The recoil ejection of SiH2 from the surface of initially clean Si(100)-p(2×2) (asymmetric dimers) with 8.5 H/nm² added (SiH2 with 2 Si-Si bonds to the surface given a translational kick straight out along the normal, its Si starting 1.28 Å under the highest atom, in a 1.18 nm² cell at 0 K) was studied in PBEsol on r2SCAN geometries (remark: the same calculation in r2SCAN missed its lab check on differences between elements' cohesive energies), where its frozen-atom removal energy (to take neutral SiH2 far away with every atom frozen) equals 5.06 eV.
dissociation of adsorbed CH2CHNH2 into CHCHNH2* and H* on Al-terminated Ni2Al3(10-11) was studied in RPBE//rev-vdW-DF2 (remark: a much lower path may exist), where its activation barrier from the adsorbed reactant equals 1.53 eV and its energy of the transition state relative to the gas-phase reactant equals -0.01 eV.
Sc on Hf's site next to Si on Hf's site in HfO2 (Pca21) (charge -2, spin 1/2, about C1 symmetry, nucleus: Sc with 7 O at 2.13 to 2.35 Å, part of the defect, 3.25 Å from the atom with the most spin) was studied in hybrid DFT (HSE06) (remark: the electron may be partly the host's own), where its net spin on the atom (in its Voronoi cell) equals 0.007 electrons, its net s spin on the atom (in its PAW sphere) equals 0.001 electrons, its net p spin on the atom (in its PAW sphere) equals 0.001 electrons and its net d spin on the atom (in its PAW sphere) equals 0.007 electrons.
Within r2SCAN+rVV10, the etch step CF4(g) → CF3 (on 3 Ta) + F (on 3 Ta) (CF4 breaking its C-F bond) on clean Ta-terminated θ-TaN(0001) (simulation cell with a 0.89 nm² cross-section parallel to the surface) (remark: a structure isn't fully relaxed; the surface is metastable, as it has a lower form) is found to have a F-C distance at the transition state (a bond that the reaction breaks) of 1.74 Å and a lower bound on the transition state's imaginary frequency of 393 cm-1.
Within ωB97X-D3(BJ), the pre-reactive complex for the protonolysis reaction Ti(OH)3Cl + H2O → Ti(OH)4 + HCl in the gas phase (2S+1 = 1) is found to have an entropy at 298 K and 1 bar relative to the separated reactants of -142.5 J/(mol K) and a total Hirshfeld charge on the first reactant's atoms of -0.15 e.
A substitutional Te impurity at the Se site (Te_Se) in cristobalite-like germanium diselenide (I-42d) was studied in r2SCAN+rVV10 with HSE06 band edges (remark: may be too deep), where its zero phonon line (hole capture at charge -2) equals 1.82 eV, its relaxation energy (hole capture at charge -2) equals 0.57 eV, its mean phonon energy (hole capture at charge -2) equals 14 meV, its lower bound on the Huang Rhys factor (hole capture at charge -2) equals 39.5, its classical barrier to nonradiative capture (hole capture at charge -2) equals 0.69 eV and its emission width at 300 K (hole capture at charge -2) equals 0.41 eV.
aq. H2O2 oxidation of In(OH)2(H2O)-PH2 (In-P bond, InP cluster model) (multi-step oxidation in 1 M etchant, no added explicit water molecules) was studied in ωB97M-V/SMD//B3LYP-D4 (remark: this method missed its lab check; probably too high, as this functional overestimates saddles with a long O-O bond; includes the metal's uptake of water; the metal may hold too few waters), where its electronic energy of the third transition state relative to the separated reactants (P-O forms, In-P breaks, O-O breaks and H transfer) equals 89.2 kJ/mol.
Within r2SCAN+rVV10, a surface O atom (bonded to 4 Mg, and to Sn of the adsorbate; 0.4 Å above the adsorbate-free surface's top heavy atom) beside intact adsorbed Sn(NMe2)4 on clean (100) surface of MgO (at a coverage of 0.71/nm²) is found to have a shortest bond length O-Mg of 2.18 Å, a longest bond length O-Mg of 2.24 Å and a bond length O-Sn (to the adsorbate) of 2.25 Å.
A C atom (bonded to 2 H, N and C; C-N 1.49 Å, C-C 1.52 Å) of intact adsorbed SiH2(NEt2)2 on pristine β-Si3N4(0001) (at a coverage of 0.67/nm²) was studied in r2SCAN+rVV10 (remark: the surface is metastable, as it has a lower form; partly dissociated, with a bond stretched by over 18%; at best metastable, as a reacted form is lower), where its shortest bond length C-H equals 1.08 Å, its longest bond length C-H equals 1.09 Å and its height above the adsorbate-free surface's top heavy atom equals 2.1 Å.
An interstitial Pt atom (Pt_i) in ZB gallium arsenide (charge +1, spin 1/2, about C1 symmetry, nucleus: Ga with 3 As at 2.40 to 2.57 Å and 1 Pt at 2.43 Å, 3.0 Å from the atom with the most spin) was studied in hybrid DFT (HSE06) (remark: the isotropic part lacks core polarization), where its principal ⁶⁹Ga hyperfine value (smallest in size) equals 35.2 MHz, its principal ⁶⁹Ga hyperfine value (middle in size) equals 43.8 MHz and its principal ⁶⁹Ga hyperfine value (largest in size) equals 58.6 MHz.
Within optB88-vdW//rev-vdW-DF2, the reaction SiH4* + Cl* → SiH3* + HCl* on Si-terminated tetragonal MoSi2(112) precovered with 8.1 Cl per nm² (1.24 nm² cell) (remark: the same calculation in rev-vdW-DF2 missed its lab check on clean surfaces' barriers; the surface itself rearranges; the layer has a lower arrangement that the search missed; the barrier may be too high, as the path starts above the reactants' lowest state; the layer rearranges into a higher form than its reference, and a lower one may exist; may include a further rebuilding of the surface) is found to have an activation barrier from the separately adsorbed reactants of 2.15 eV.
An O atom (neighbours Ga at 1.95 Å (which has 4 O), Zn at 2.09 Å (5 O), In at 2.20 Å (5 O), In at 2.23 Å (6 O); 2.53 Å from the defect) at an O vacancy holding one H (charge +1; as H on metal; the missing O was bonded to 1 In, 1 Ga and 1 Zn; nearest metals Ga at 1.8 Å, In at 2.1 Å, Zn at 2.3 Å, Ga at 3.1 Å and In at 3.7 Å) in amorphous oxide with a metal composition of In:Ga:Zn = 3:2:1 was studied in DFT (r2SCAN) (remark: not checked against measurements; a learned potential made the glass; without the cell's charged background, about 0.2 eV higher per unit of positive charge; with the core hole its sign may differ), where its initial-state O 1s binding-energy shift (relative to its element's mean in the defect-free film) equals 0.53 eV and its initial-state O 1s binding-energy shift (relative to the same atom without the defect) equals 0.50 eV.
Within r2SCAN+rVV10//rev-vdW-DF2, SiH3CH3 adsorbed on Si-terminated Mo3Si(110) precovered with 8.9 Si per nm² (1.35 nm² cell) (remark: the same calculation in rev-vdW-DF2 missed its lab check on clean surfaces; it binds differently on the clean surface) is found to have a change in adsorption energy from the clean surface (positive if weaker) of 1.18 eV.
Within HISS, S on O's site in HfZrO4 (Pc) (on the O site with 2 Hf + 1 Zr neighbours at a mean 2.11 Å, net spin 1 μB at charge +1 and 0 μB at charge 0) (remark: one charge is never the lowest (negative U); the host also self-traps holes; such values missed their lab check) is found to have an emission width at 0 K (hole capture at charge 0) of 0.48 eV.
Within rev-vdW-DF2, the band of the rock of CH3 bonded to N (mixed with the antisymmetric N-C stretch of CH3 bonded to N; the 3rd highest in wavenumber of 3 such; 2 modes per cell) at the reacting site before the step NMe2* + H* → HNMe2 (earlier: HNMe2 dissociates at a bond to H) on clean (0001) surface of ruthenium (cell covering 1.0 square nanometres) (remark: such values missed their lab check in r2SCAN+rVV10) is found to have a harmonic wavenumber (intensity-weighted mean) of 1021 cm-1.
H at the Σ3 (111)[1-10] symmetric tilt grain boundary in bcc W (interstitial impurity, 2.87 impurity atoms per nm²) was studied in PBEsol + Landauer transport (remark: the same calculation in r2SCAN missed its lab check on pure metals' clean boundaries; may not be converged), where its specific resistance added to the clean boundary's equals 0.040 fΩ m², its specific resistance equals 1.45 fΩ m², its mean electron reflection probability equals 57.4 % and its Landauer conductance per area equals 0.3954 ×10¹⁵ S/m².
A substitutional Ni impurity at the Al site (Ni_Al) in wurtzite aluminum nitride (q = -1, S = 2/2, n_def = 1×10²⁰ cm⁻³, without phonon–carrier scattering, orientational average) was studied in r2SCAN + T-matrix and Boltzmann transport (remark: this method missed its lab check on dopants that give free carriers; the defect's scattering is probably a little low; leaves out scattering by the defect's spin or reorientation), where its lattice thermal conductivity at 300 K (free paths limited by boundaries to 20 nm) equals 28.5 W/(m K), its lattice thermal conductivity at 300 K (free paths limited by boundaries to 100 nm) equals 57.1 W/(m K) and its lattice thermal conductivity at 300 K (free paths limited by boundaries to 1000 nm) equals 87.1 W/(m K).
Within r2SCAN+rVV10, the reaction Hf-O + H2 → Hf-H + H-O of one molecule with one Hf-O bond in non-crystalline HfAl2O5 (at one representative 2.11 Å Hf–O bond, attacked Hf coordinated by 7 O, leaving O by 2 Al and 1 Hf at 100° and 101° to that bond) (remark: this method missed its lab check on reaction energies; a learned potential made the glass; other bonds change too; the search is unsure in glasses with a metal; the attacked bond doesn't fully break) is found to have a free energy of reaction (each gas at 1 bar, 25 °C) of 2.81 eV, a free energy of reaction (each gas at 1 bar, 400 °C) of 3.31 eV and a free energy of reaction (each gas at 1 bar, 900 °C) of 4.00 eV.
a Ge vacancy near the interface of HfO2 on Ge(001) (4.7 Å into the Ge from interface 1, the upper (001) face of Ge against HfO2, at a site bonded to 4 Ge) was studied in TASK (remark: one site in one model; the same calculation in HSE06 missed its lab check), where its effective correlation energy U (charge +1) equals -0.26 eV.
the step in which adsorbed CH2C(O)CHC(CH)O and adsorbed O react to give adsorbed CH2C(O)CHC(C)O and adsorbed OH on Rh(100) was studied in harmonic transition-state theory on rev-vdW-DF2 (remark: this method missed its lab check on barriers), where its log10 of the forward rate constant in s⁻¹ (200 °C, per site at unit coverages) equals 2.4, its log10 of the forward rate constant in s⁻¹ (300 °C, per site at unit coverages) equals 4.2, its log10 of the forward rate constant in s⁻¹ (400 °C, per site at unit coverages) equals 5.4 and its log10 of the backward rate constant in s⁻¹ (300 °C, per site at unit coverages) equals 2.9.
Within ωB97M-V//r2SCAN+rVV10, the reaction MoO2Cl2 → MoO2Cl* + Cl* (dissociative adsorption) on bare bixbyite In2O3(111) (cell cross-section 1.78 nm² parallel to the surface) (remark: not checked against measurements; the product has a lower form) is found to have a reaction energy (from the separated reactants to the product) of -2.84 eV and a reaction energy (from the separated reactants to the product, at the best site found) of -3.22 eV.
Within DFT (r2SCAN), a Zn atom (bonded to 4 O; 3.86 Å from the defect) at an O vacancy with one H 4.2 Å away (charge -1; as H on metal; the missing O was bonded to 1 In and 3 Zn; the metals nearest to the vacant site are Ga at 1.5 Å, In at 1.8 Å, Zn at 2.5 Å, Zn at 2.6 Å and Zn at 3.3 Å) in amorphous oxide with a metal composition of In:Ga:Zn = 1:1:4 (remark: not checked against measurements; a learned potential made the glass; metals trap two of the electrons, and in HSE06 such forms are almost never as stable as charge +1; without the cell's charged background, about 0.2 eV higher per unit of positive charge; with the core hole its sign may differ) is found to have an initial-state Zn 1s binding-energy shift (relative to its element's mean in the defect-free film) of 0.46 eV and an initial-state Zn 1s binding-energy shift (relative to the same atom without the defect) of 0.02 eV.
TiHI3 + SiH4 → TiH2I2 + SiH3I (gas-phase ligand exchange) was studied in ωB97X-D3(BJ), where its Ti-H distance (new bond in the first product) equals 1.67 Å, its Ti-H Mayer bond order (new bond in the first product) equals 0.98, its Hirshfeld charge on the Ti in the first product equals 0.34 e, its Si-I distance (new bond in the second product) equals 2.42 Å, its Si-I Mayer bond order (new bond in the second product) equals 1.14 and its Hirshfeld charge on the Si in the second product equals 0.28 e.
Within optB88-vdW on rev-vdW-DF2 geometries, an ordered monolayer of the phosphonic acid C7H9O3P (R-PO(OH)2 → RPO3H* + ½ H2, R = benzyl) on bare (110) surface of NiAl (remark: this kind of calculation missed its lab check) is found to have a packing density with the lowest energy per molecule (out of 3.46 and 4.33) of 3.46 molecules/nm².
Within ωB97M-V/SMD//B3LYP-D4, the aqueous cleavage of the B-O bond of B(OH)2-OPO(OH)2 (a cluster model of borophosphosilicate glass) by H3PO4 (3 further explicit waters, etchant at 1 mol/L, associative path) (remark: this method missed its lab check) is found to have an electronic energy of the product complex relative to the separated reactants of -69.2 kJ/mol.
Within PBEsol on HSE06 geometries, an O vacancy (charge 0; 3.0 Å into the orthorhombic Hf0.5Zr0.5O2 from the interface; nearest its centre are Hf at 2.1 Å, Zr at 2.1 Å and Zr at 2.3 Å) in a stack of Hf0.5Zr0.5O2 (orthorhombic, (100) orientation) on SiO2 (amorphous) (remark: atoms' shifts narrowly missed their lab check; one small model of the interface; the alloy is an ordered stand-in) is found to have an initial-state O 1s binding-energy shift caused by the defect (one atom 3.6 Å from the defect's centre) of 0.01 eV and an initial-state Zr 3d binding-energy shift caused by the defect (one atom 3.7 Å from the defect's centre) of 0.02 eV.
Within hybrid DFT (HSE06), a substitutional Cr impurity at the Si site (Cr_Si) in 3C-silicon carbide (F-43m) (3C polytype, charge 0, spin 1, about Td symmetry, nucleus: C with 4 Si at 1.89 Å, 3.62 Å from the atom with the most spin, mean of 12 alike) is found to have a principal ¹³C hyperfine value (smallest in size) of -0.23 MHz, a principal ¹³C hyperfine value (middle in size) of -0.31 MHz, a principal ¹³C hyperfine value (largest in size) of 1.18 MHz and a core-polarization part of the isotropic ¹³C hyperfine coupling of 0.02 MHz.
one added water molecule (whole or as two hydroxyls) in amorphous In-Zn oxide (In:Zn = 2:1) was studied in HISS (remark: a learned potential made the glass; not checked against measurements, and a related check on crystals missed), where its standard deviation over sites beside voids of the energy as two hydroxyls less that as the whole molecule equals 0.43 eV.
a single Pt atom adsorbed on clean InAs(110) was studied in r2SCAN+rVV10 (remark: this method missed its lab check on metal adatoms; one such structure, met by chance), where its adsorption energy from the free atom, once it has entered or rearranged the surface equals -5.214 eV.
A Zn atom (bonded to 4 O; to 3 O without the defect; 2.40 Å from the defect) at interstitial H (charge -1; as a hydroxyl; nearest metals Zn at 2.4 Å, Zn at 2.4 Å, Ga at 2.8 Å, In at 2.9 Å and Ga at 3.0 Å) in amorphous In-Ga-Zn oxide (In:Ga:Zn = 2:1:1) was studied in HSE06 on r2SCAN geometries (remark: such values missed their lab check; a learned potential made the glass; it may ionize in a larger cell; metals trap two of the electrons, and in HSE06 such forms are almost never as stable as charge +1; the sign means little, as η is near 1), where its quadrupole coupling C_Q of ⁶⁷Zn equals 26.2 MHz.
Within rev-vdW-DF2, the reaction 5 Ti(N(CH3)2)2Cl2(g) + 19 SiH2Cl2(g) → Ti5Si3(s) + 16 SiHCl3(g) + 10 CH3NCH2(g) + 16 H2(g) (remark: this method missed its lab check, putting depositions too far uphill) is found to have an electronic reaction energy of 15.57 eV, a reaction free energy with each gas at 1 bar (200 °C) of 3.53 eV, a reaction free energy with each gas at 1 bar (300 °C) of 1.48 eV and a reaction free energy with each gas at 1 bar (400 °C) of -0.60 eV.
Within r2SCAN+rVV10, the reaction In(CH3)3(g) → In(CH3)2* + CH3* (dissociative adsorption; In(CH3)2 goes to the P atom and CH3 to the Ga atom) at the two atoms of one dimer (bare Ga and bare P) on clean GaP(001)-(2×4) in the mixed-dimer model (cell cross-section 2.36 nm² parallel to the surface) (remark: not checked against measurements) is found to have an adsorption energy before reaction (negative if bound) of -0.96 eV.